We ran HSE06 on BaTiP2O8 in P-3m1 and found that its lowest ω_opt(Γ) (< 0 if imaginary) is -77.63 cm^-1.
When LaLiSTe in R-3m, No. 166 (+1.5% biaxial (10-10) strain at constant perpendicular cell length) is calculated with HSE12s (remark: without LO-TO splitting), the maximum zone-center phonon frequency (no LO-TO splitting) is 302 cm^-1.
When Ba2HfZrO6 in Fm-3m (-3% biaxial strain in the (001) plane, other dimensions held) is calculated with r2SCAN, the lowest ω_opt(Γ) (< 0 if imaginary) is -100.2 cm^-1.
When CaY2Pt3 in P4/mmm, No. 123 (lattice fixed to that of CaSc2Pt3) is calculated with r2SCAN, the 300 K lattice-scattering resistivity in the basal plane is 6.512 μΩ-cm, the ρc (phonon-limited, 300 K) is 6.437 μΩ-cm, the dimensionless electron–phonon coupling λel-ph is 0.229 and the electron mean free path (EMFP) at room temperature is 16.01 nm.
We ran PET-MAD-S 1.6 (machine-learned potential) on Mg2GaSn in I4/mmm, No. 139 and found that its atomic volume is 21 A^3/atom.
When In3NAs2 in Imm2 is calculated with r2SCAN, the a is 4.039 angstrom, the cell length b is 12.26 angstrom, the unit-cell edge length c is 5.677 angstrom, the ρ_calc is 6.005 g cm⁻³ and the average nearest-neighbor distance is 2.336 angstrom.
We ran r2SCAN on BeHg4SSe4 in R3m, No. 160 and found that its lowest ω_opt(Γ) (< 0 if imaginary) is 14.33 cm^-1.
We ran LDA on In2PdNi in P4/mmm (+2.25% shear strain between [001] and [100]) and found that its density of states within about 0.2 eV of the Fermi energy is 0.387 states/eV per atom, its average Fermi velocity is 8.064 10⁵ m/s, its energy relative to the unstrained structure is 1.689 meV per atom and its τ_shear is 1.544 GPa.
When SrSnV2O8 in P-3m1, No. 164 ((11-20) biaxial strain, ε = -1.5%) is calculated with DD-RSH-CAM, the theoretical energy gap is 6.9 eV.
When Hg4CdS5 in I-4m2, No. 119 is calculated with r2SCAN, the lowest ω_opt(Γ) (< 0 if imaginary) is 19.37 cm^-1.
When Ru2NiPtO8 in Immm, No. 71 (lattice fixed to that of Ru2PdPtO8) is calculated with PBEsol, the average nearest-neighbor distance is 1.941 angstrom and the average Ni-site bond length (6 nearest neighbors) is 1.995 angstrom.
When CsHF in C2/m, No. 12 (+1.5% [100] uniaxial strain) is calculated with LDA (remark: doubtful: it relaxed to a cell whose proportions differ from the given one's by over 8%), the energy relative to the unstrained structure is 0.795 meV per atom and the σ (uniaxial, tension positive) is 0.792 GPa.
We ran PBEsol on SrAgIn in Imm2, No. 44 and found that its intrinsic resistivity at 300 K is 33 μΩ-cm.
When MgPdGa in P-6m2 is calculated with HSE06, the lowest ω_opt(Γ) (< 0 if imaginary) is 76.57 cm^-1.
We ran PET-MAD-S 1.6 (machine-learned potential) on CaPd2As3P in Imm2, No. 44 and found that its G_Hill is 15.92 GPa, its polycrystalline Young's modulus (Hill) is 44.60 GPa, its maximum zone-centre phonon frequency ω_max of the modelled cell is 397.9 cm^-1, its Poisson's ratio νH in the Hill approximation is 0.401, its longitudinal sound velocity vl (polycrystalline) is 4.163 km/s and its polycrystalline shear wave velocity is 1.694 km/s.
We ran PBEsol on RaCd2Sb2 in P-3m1, No. 164 and found that its atomic volume is 33 A^3/atom.